Computed values

When PbGe2Cl6 [No. 12] is calculated with r²SCAN+rVV10, the shortest distance from Ge to its first shell of neighbours is 2.334 Å and the longest distance from Ge to its first shell of neighbours is 2.374 Å.
When Nb2Zr2Ge3 [No. 12] is calculated with r2SCAN meta-GGA, the shortest distance from Ge to its first shell of neighbours is 2.654 Å and the longest distance from Ge to its first shell of neighbours is 2.978 Å.
When IrNiGe2 [No. 14] is calculated with r2SCAN meta-GGA, the shortest distance from Ge to its first shell of neighbours is 2.363 Å and the longest distance from Ge to its first shell of neighbours is 2.961 Å.
We ran r2SCAN meta-GGA on Rh5Ge [No. 12] and found that its shortest distance from Ge to its first shell of neighbours is 2.674 Å and its longest distance from Ge to its first shell of neighbours is 2.710 Å.
When Ni2Co2Ti3ZrGe4 [No. 6] is calculated with r2SCAN meta-GGA, the shortest distance from Ge to its first shell of neighbours is 2.338 Å and the longest distance from Ge to its first shell of neighbours is 2.757 Å.